Simulation summary

At the r2SCAN on r2SCAN+rVV10 geometries level, a surface O atom (bonded to 2 H and 2 La; donating 2 H bonds to O; 0.3 Å above the adsorbate-free surface's top heavy atom) beside reacted acetic acid (split into C2H3O2 (on La) and H (on O)) on hydroxylated hexagonal La2O3(0001), with 10.0 OH per nm² (coverage 0.83 per nm²) (remark: one of several forms of this termination; the surface is metastable, as it has a lower form; other products may be lower) shows a Bader atomic charge q(O) in the electronic ground state of -1.38 e. According to DD-PBE0 on HSE06 geometries, La on Hf's site in HfSiO4 in I41/amd (charge 0, spin 1/2, about C1 symmetry, nucleus: Hf with 8 O at 2.03 to 2.30 Å, 2.09 Å from the atom with the most spin) (remark: the defect's images may have set the spin's place) has a Voronoi atomic spin population ρ of -0.013 electrons.